Calculated properties

- La4Ga2Sn3Ge3 [C2, no. 5]: GGA-PBEsol formation energy from the elements -0.67 eV atom⁻¹
- ordered TaW0.5Mo0.5 [Fm-3m, no. 225]: r²SCAN a-axis lattice constant 6.443 angstrom, mass per unit volume 15.93 g/cc, mean NN distance 2.790 angstrom
- ScRuRhGa [F-43m, no. 216]: MS0 mean atomic volume 14.8 Å3/atom
- AlRuGa [Cmcm, no. 63]: MACE-MPA-0 (machine-learned potential) (remark: without LO-TO splitting) top zone-centre optical mode 335 cm-1
- Hf2PtSe2S2Te2 [Cm, no. 8]: rVV10 enthalpy of mixing ΔH_mix from the Cm end members Hf2PtSe4Te2 and Hf2PtS4Te2 -10.61 meV/atom
- AlPS3Se [P1]: HSE calculated energy gap 3.03 eV
- MgCd2Te3 [Cmc21], on the lattice of MgHg2Te3: MACE-MPA-0 (machine-learned potential) minimum optical phonon frequency ω_min at the Γ point (imaginary modes negative) 30.62 cm-1
- ZrAsP [P4/nmm]: PET-OMat-S (machine-learned potential) mean atomic volume 17.9 Å3/atom
- Ta2AuSi [P4/mmm]: HSEsol minimum optical phonon frequency ω_min at the Γ point (imaginary modes negative) 96.20 cm-1
- CsBeAs [C2/m, no. 12]: r²SCAN+rVV10 formation energy from the elements -0.59 eV atom⁻¹
- BaSr4Ca [P4/mmm]: HSE (remark: without LO-TO splitting) top zone-centre optical mode 127 cm-1
- Cd2ZnSSe2 [P3m1, no. 156]: r²SCAN (remark: without LO-TO splitting) top zone-centre optical mode 319 cm-1